Calculated properties

monoclinic HfO2 (P21/c), Nb on Hf's site next to Si on Hf's site, charge 0, spin 1/2, about C1 symmetry, nucleus: Nb with 7 O at 2.01 to 2.27 Å, part of the defect and with the most spin / PBEsol on HSE06 geometries (remark: transition-metal guests' couplings missed their lab check; the orbital term is left out, and may be large) / axial ⁹³Nb hyperfine coupling b (A∥ = a + 2b): -91.6 MHz
one vanadium atom on free-standing monolayer 1H-MoTe2 with oxygen in place of one tellurium of the upper face / HSE06+rVV10 on r2SCAN+rVV10 geometries (remark: not checked against measurements) / barrier to pass through the sheet from its deepest site: 2.68 eV
a-InGaZnO (In:Ga:Zn = 1:2:1), O atom (bonded to 2 In and 1 Ga; 2.33 Å from the defect) at interstitial H (charge -1; as a hydroxyl; nearest metals Ga at 2.4 Å, Ga at 2.4 Å, In at 2.8 Å, Ga at 2.9 Å and Ga at 3.0 Å) / HSE06 on r2SCAN geometries (remark: such values missed their lab check; a learned potential made the glass; it may ionize in a larger cell; metals trap two of the electrons, and in HSE06 such forms are almost never as stable as charge +1; includes a lasting rearrangement of the glass; the sign means little, as η is near 1) / quadrupole coupling C_Q of ¹⁷O: 5.00 MHz
the reaction Mo(CH2CHCH2)Cp(CO)2* → Mo(CH2CHCH2)Cp(CO)* + CO* on Mo(321) precovered with 1.8 CH2CHCH2 per nm², 1.67 nm² cell / RPBE//rev-vdW-DF2 (remark: the layer rearranges into a higher form than its reference, and a lower one may exist; an adsorbate's ring lies on the surface, and has nearly left its metal; the search may have missed a lower arrangement of the layer) / activation barrier from the adsorbed reactant: 0.32 eV
reaction Al(C2H5)(hfac)* → Al(C2H5)* + hfac* on Al/Cu-terminated η2-CuAl(001) (axes b < c < a), hfac: hexafluoroacetylacetonate / RPBE//rev-vdW-DF2 (remark: this method puts whole depositions too far uphill) / reaction energy (each species adsorbed separately): 0.83 eV
a-InGaZnO (In:Ga:Zn = 2:1:3), O atom (bonded to 2 In and 2 Zn at 2.06 to 2.16 Å), defect-free, quenched sample 4 / LAK on r2SCAN geometries (remark: such values missed their lab check; a learned potential made the glass) / quadrupole coupling C_Q of ¹⁷O: 5.94 MHz
bare RuO2(110), ordered monolayer of the amine C18H39N (R-NH2 → RNH2*, R = octadecyl), 5.1 molecules per nm², 2 per cell / BEEF-vdW on rev-vdW-DF2 geometries (remark: not checked against measurements; r2SCAN+rVV10's magnetism here may be an artefact) / work function of the uncoated surface: 5.78 eV
hydroxylated (101) surface of α-cristobalite SiO2, 4.9 OH nm⁻², all single silanols, reaction O-MoCl4* + H2S → O-MoCl3(SH)* + HCl (co-reactant's ligand exchange; following O-H* + MoCl5 → O-MoCl4* + HCl; the grafted Mo is bonded to one O of the surface), 1.63 nm² cell / RPBE//r2SCAN+rVV10 (remark: r2SCAN+rVV10 missed its lab check on barriers) / activation barrier (largest rise from a minimum to a saddle): 0.69 eV / transition-state energy (relative to the separated reactants): 0.71 eV / reverse barrier (largest rise from a minimum to a saddle): 0.66 eV
(Zn, Sb) co-doped anatase TiO2 (1 Zn_Ti + 2 Sb_Ti in 16 f.u.), lowest arrangement found, stress-free, space group C2, the ideal anatase cell's axes a ≤ b, single domain at 0 K and fixed strain / DFT (PBEsol) (remark: the same calculation in r2SCAN+rVV10 missed its lab check) / mean static permittivity: 41.7 / static permittivity along a: 50.5 / static permittivity along b: 50.5 / static permittivity along c: 24.2
aqueous oxidation of the Si-As bond of SiH2(OH)-AsH2 (a cluster model of arsenic-doped silicon) by H2O2 with F⁻, 3 further explicit waters, etchant at 1 mol/L, its parts already together, multistep oxidation / LC-ωPBE-D3(BJ)/SMD//B3LYP-D4 (remark: this method missed its lab check) / Gibbs energy barrier at 25 °C (largest rise from the reactants or any minimum reached first): 100.9 kJ/mol / log10 of the Eyring rate per bond in s⁻¹ (25 °C, 1 mol/L of preassociated etchant): -4.9
orthorhombic (Pca2_1) Hf0.5Zr0.5O2(001) ferroelectric capacitor with Ti-terminated TiN(111) electrodes at zero bias, 8 cation planes thick, ordered alloy, rock-salt TiN strained to fit the film, abrupt single-domain model, polarization counted from cubic fluorite, with Ta in place of the metal of the electrode's first plane at its top interface / LDA on r2SCAN+rVV10 geometries (remark: not checked against measurements; such voltages were far off in lab checks, mostly with the wrong sign) / built-in voltage (top electron barrier minus bottom, at zero displacement field): 0.42 V
aqueous-phase reaction Si(C6H5)(OH)2-OSiH3 + F⁻ breaking the Si-O bond (cluster model of a low-k film or silane monolayer), 3 further explicit waters, etchant at 1 mol/L, associative path / PBE0-D3(BJ)/SMD//B3LYP-D4 (remark: this method missed its lab check) / Gibbs energy barrier at 25 °C (largest rise from the reactants or any minimum reached first): 61.3 kJ/mol / log10 of the Eyring rate per bond in s⁻¹ (25 °C, 1 mol/L of etchant): 2.1
Si2H6(a) → SiH3SiH2(a) + H(a) on Si-terminated NbSi2(10-12) predosed to a coverage of 16.3 F atoms/nm², 1.53 nm² cell / r2SCAN+rVV10//rev-vdW-DF2 (remark: the same calculation in rev-vdW-DF2 missed its lab check on clean surfaces' barriers; the surface itself rearranges; it may split as it lands; the layer has a lower arrangement that the search missed; the layer rearranges into a higher form than its reference, and a lower one may exist; may include a further rebuilding of the surface) / activation barrier from the adsorbed reactant: 1.69 eV
monoclinic O2Zr (P21/c), niobium dopant on a zirconium site paired with a hafnium dopant on a zirconium site, charge +1, atom: Nb with 7 O at 1.92 to 2.28 Å, part of the defect / r2SCAN ΔSCF (remark: such values missed their lab check, which had only other elements) / core-level Nb 3d binding-energy shift (relative to Nb on Zr's site at charge +1): -0.01 eV / initial-state part of the Nb 3d shift (relative to Nb on Zr's site at charge +1): -0.01 eV / final-state (screening) part of the Nb 3d shift (relative to Nb on Zr's site at charge +1): 0.00 eV
wz-AlN:Zn,Ti with 16.7% Zn and 16.7% Ti as percentages of all cation sites, (0001) film at +1% biaxial strain, one quasi-random Al32Zn8Ti8N48 cell, lowest unconstrained path found for polarization reversal in 48 formula units / r2SCAN meta-GGA (remark: not checked against measurements) / switching barrier: 74.7 meV per formula unit
amorphous Ga2O3, H atom (of a hydroxyl; nearest O at 0.963 and 2.44 Å; its O has Ga at 1.91 Å (which has 3 O), Ga at 2.00 Å (5 O)) at interstitial H (charge -1; as a hydroxyl; nearest metals Ga at 2.5 Å, Ga at 2.6 Å, Ga at 3.1 Å, Ga at 3.1 Å and Ga at 3.2 Å) / LAK on r2SCAN geometries (remark: such values missed their lab check, which had only other elements; a learned potential made the glass; metals trap two of the electrons; includes a lasting rearrangement of the glass) / quadrupole coupling C_Q of ²H: 0.307 MHz / field-gradient asymmetry η: 0.04
CdTe (F-43m), in shear on (001) along [100], other stresses relaxed / r2SCAN meta-GGA / strain energy (at 21% shear strain): 98.2 meV/atom / strain energy (at 24.5% shear strain): 137.9 meV/atom / strain energy (at 25.8% shear strain): 155.6 meV/atom / strain energy (at 26.5% shear strain): 171.8 meV/atom / strain energy (at 26.9% shear strain): 179.8 meV/atom / strain energy (at 27.4% shear strain): 197.4 meV/atom
amorphous GaZnO_x (Ga/Zn = 1/5), O atom (bonded to 1 Ga and 3 Zn; 3.80 Å from the defect) at an O vacancy (charge +2; the missing O was bonded to 1 Ga and 2 Zn; nearest metals Zn at 2.2 Å, Zn at 2.3 Å, Ga at 2.7 Å, Ga at 3.1 Å and Zn at 3.3 Å) / LAK on r2SCAN geometries (remark: such values missed their lab check; a learned potential made the glass; includes a lasting rearrangement of the glass) / quadrupole coupling C_Q of ¹⁷O: 2.32 MHz
hydrogen-terminated Si(001) 2×1 surface, band of the scissor of GeH2 bonded to two Si (one mode per cell) at the reacting site before the step H* + H* → H2(g) (with both atoms from the first of two neighbouring top atoms that aren't dimerised (SiH-H and GeH-H); each site atom also has an outer H), 2.4 nm² cell / r2SCAN+rVV10 (remark: not checked against measurements) / infrared intensity (per cell, field normal to the surface): 7.3 km/mol
amorphous In-Ga-Zn oxide (In:Ga:Zn = 1:3:6), Ga atom (bonded to 5 O; 3.46 Å from the defect) at an O vacancy holding one H (charge +1; as H on metal; the missing O was bonded to 1 In, 1 Ga and 2 Zn; nearest metals Zn at 1.9 Å, Zn at 2.0 Å, Ga at 2.4 Å, In at 2.4 Å and Zn at 2.9 Å) / r2SCAN meta-GGA (remark: such values missed their lab check; a learned potential made the glass) / quadrupole coupling C_Q of ⁷¹Ga: -26.2 MHz / field-gradient asymmetry η: 0.63
4H-CSi, fluorine interstitial paired with a beryllium dopant on a silicon site, in its lowest form at each charge / DD-r2SCAN (remark: not checked against measurements) / relaxation volume (charge -1, Fermi level at the valence band top): 8.2 Å³ / relaxation volume (charge -1, Fermi level at the conduction band bottom): 7.7 Å³ / slope of the formation energy with tensile biaxial strain in the (001) plane (charge -1, Fermi level at the valence band top): 7 meV/% / slope of the formation energy with tensile strain under uniaxial stress along [100] (charge -1, Fermi level at the valence band top, minimum over orientations): -5 meV/% / slope of the formation energy with tensile strain under uniaxial stress along [100] (charge -1, Fermi level at the valence band top, maximum over orientations): 18 meV/%
(111)A-oriented GaAs with a clean 2×2 surface, neutral S atom on As's site, 1.66 nm² cell / HSE06-D3(BJ)//r2SCAN+rVV10 (remark: r2SCAN+rVV10 missed its lab check; may include the trapping of the dopant's carrier) / segregation energy from the sixth atomic layer to the second atomic layer (a threefold site) (negative if favourable): -0.67 eV
antipolar Pbca-ZrO2 with 6.25% of the host cations replaced by zinc and 6.25% by molybdenum, stress-free, one quasi-random Zr28Zn2Mo2O64 cell / HSE06 on r2SCAN+rVV10 geometries (remark: not checked against measurements) / energy relative to the polar Pca21 phase: 5.5 meV per formula unit
H3O⁺-mediated Si–O bond hydrolysis in Si(OSiH3)F2–OSiH3 (SiO2 cluster model) in aqueous solution, 1 further explicit water, etchant at 1 mol/L, associative path / DLPNO-CCSD(T)/CBS//B3LYP-D4 plus ωB97M-V/SMD solvation (remark: this method missed its lab check; with so few waters the separated reactants lie too high, so the etchant seems too reactive) / Gibbs energy of the fourth intermediate relative to the separated reactants (adduct, 25 °C): 92.0 kJ/mol / Gibbs energy of the fifth intermediate relative to the separated reactants (adduct, 25 °C): 91.0 kJ/mol / Gibbs energy of the fourth transition state relative to the separated reactants (Si-O breaks, 25 °C): 90.3 kJ/mol / Gibbs energy of the product complex relative to the separated reactants (25 °C): 62.8 kJ/mol